DFT results

At the HSE06 on r2SCAN geometries level, a Zn atom (bonded to 4 O; 2.41 Å from the defect) at an O vacancy holding two H (charge 0; as two H on metals; the missing O was bonded to 1 In, 1 Ga and 1 Zn; nearest metals Ga at 1.9 Å, Zn at 2.3 Å, In at 2.5 Å, Ga at 2.8 Å and Ga at 3.1 Å) in amorphous InGaZnO4 (remark: such values missed their lab check; a learned potential made the glass; includes a lasting rearrangement of the glass) shows a QCC C_Q for Zn-67 of -24.1 MHz.

At the r²SCAN level, a Zn atom (bonded to 4 O; 3.89 Å from the defect) at an O vacancy (charge 0; the missing O was bonded to 3 In; nearest metals In at 1.8 Å, In at 1.9 Å, In at 2.5 Å, In at 3.2 Å and Zn at 3.5 Å) in amorphous mixed oxide of indium, gallium and zinc in the atomic proportions 2:1:2 (remark: such values missed their lab check; a learned potential made the glass) shows a QCC C_Q for Zn-67 of 25.2 MHz and a η (EFG) of 0.76.

According to HSE06 on r2SCAN geometries, a Zn atom (bonded to 4 O at 1.89 to 2.16 Å) in amorphous mixed oxide of indium, gallium and zinc in the atomic proportions 2:1:3 (defect-free, quenched sample 1) (remark: such values missed their lab check; a learned potential made the glass) has a QCC C_Q for Zn-67 of 34.6 MHz.

At the LAK on r2SCAN geometries level, a Zn atom (bonded to 5 O at 2.00 to 2.26 Å) in amorphous mixed oxide of indium, gallium and zinc in the atomic proportions 3:1:2 (defect-free, quenched sample 5) (remark: such values missed their lab check; a learned potential made the glass) shows a QCC C_Q for Zn-67 of -8.4 MHz.

At the LAK on r2SCAN geometries level, a Zn atom (bonded to 5 O; 3.73 Å from the defect) at an O vacancy holding two H (charge 0; as two H on metals; the missing O was bonded to 1 In, 1 Ga and 2 Zn; nearest metals Ga at 1.8 Å, Zn at 1.8 Å, Zn at 2.5 Å, In at 2.9 Å and Zn at 3.5 Å) in amorphous mixed oxide of indium, gallium and zinc in the atomic proportions 1:3:6 (remark: such values missed their lab check; a learned potential made the glass; includes a lasting rearrangement of the glass) shows a QCC C_Q for Zn-67 of -11.4 MHz.

According to r²SCAN, a Zn atom (bonded to 4 O; 3.95 Å from the defect) at interstitial H (charge -1; as H on metal; nearest metals Zn at 1.7 Å, In at 1.9 Å, Zn at 2.5 Å, In at 2.9 Å and Zn at 3.2 Å) in amorphous mixed oxide of indium, gallium and zinc in the atomic proportions 1:1:4 (remark: such values missed their lab check; a learned potential made the glass; usually not the lowest form at this charge) has a QCC C_Q for Zn-67 of 22.6 MHz and a η (EFG) of 0.23.

According to LAK on r2SCAN geometries, a Zn atom (bonded to 4 O; 2.56 Å from the defect) at an O vacancy (charge +2; the missing O was bonded to 2 In and 2 Zn; nearest metals In at 2.5 Å, Zn at 2.6 Å, Zn at 2.6 Å, Zn at 2.6 Å and In at 2.7 Å) in amorphous mixed oxide of indium, gallium and zinc in the atomic proportions 5:1:6 (remark: such values missed their lab check; a learned potential made the glass) has a QCC C_Q for Zn-67 of 13.9 MHz.

At the r²SCAN level, a Zn atom (bonded to 3 O at 1.86 to 1.97 Å) in non-crystalline In-Zn oxide of metal composition In:Zn = 1:3 (defect-free, quenched sample 1) (remark: such values missed their lab check; a learned potential made the glass) shows a QCC C_Q for Zn-67 of 55.3 MHz and a η (EFG) of 0.43.

At the r²SCAN level, a Zn atom (bonded to 4 O; 2.82 Å from the defect) at interstitial H (charge -1; as H on metal; nearest metals In at 1.8 Å, Ga at 2.7 Å, Ga at 2.7 Å, Zn at 2.8 Å and Zn at 2.9 Å) in amorphous mixed oxide of indium, gallium and zinc in the atomic proportions 1:3:2 (remark: such values missed their lab check; a learned potential made the glass; usually not the lowest form at this charge) shows a QCC C_Q for Zn-67 of 21.2 MHz and a η (EFG) of 0.78.

According to HSE06 on r2SCAN geometries, a Zn atom (bonded to 4 O; 3.54 Å from the defect) at an O vacancy holding two H (charge +2; as one H on metal and a hydroxyl; the missing O was bonded to 2 In and 2 Zn; nearest metals Zn at 1.9 Å, In at 2.0 Å, In at 2.3 Å, Zn at 3.0 Å and Zn at 3.5 Å) in non-crystalline In-Zn oxide of metal composition In:Zn = 1:2 (remark: such values missed their lab check; a learned potential made the glass) has a QCC C_Q for Zn-67 of -12.9 MHz.

At the HSE06 on r2SCAN geometries level, a Zn atom (with a share of the trapped electrons; neighbours O at 1.96, 2.02 and 2.09 Å; nearest metal Zn at 2.55 Å; 1.59 Å from the defect) at an O vacancy (charge 0; the missing O was bonded to 1 Ga and 3 Zn; nearest metals Zn at 1.5 Å, Zn at 1.6 Å, Zn at 1.6 Å, Ga at 2.7 Å and In at 3.5 Å) in amorphous In-Ga-Zn oxide (In:Ga:Zn = 1:2:1) (remark: such values missed their lab check; a learned potential made the glass) shows a QCC C_Q for Zn-67 of 20.3 MHz and a η (EFG) of 0.36.

At the HSE06 on r2SCAN geometries level, a Zn atom (bonded to 4 O; 3.98 Å from the defect) at an O vacancy holding one H (charge -1; as H on metal; the missing O was bonded to 1 In and 3 Zn; nearest metals Zn at 1.8 Å, Zn at 2.2 Å, In at 2.3 Å, Zn at 2.5 Å and Zn at 3.1 Å) in non-crystalline In-Zn oxide of metal composition In:Zn = 1:5 (remark: such values missed their lab check; a learned potential made the glass; it may ionize in a larger cell; metals trap two of the electrons, and in HSE06 such forms are almost never as stable as charge +1; the sign means little, as η is near 1) shows a QCC C_Q for Zn-67 of -36.2 MHz.